We ran PET-OMat-S (machine-learned potential) on rhombohedral GaAlAsBi (space group No. 160) and found that its volume is 28.7 Å³ per atom.
We ran HSE06 on rhombohedral ordered Ga0.5Al0.5N (space group No. 166) and found that its calculated band gap is 3.41 eV.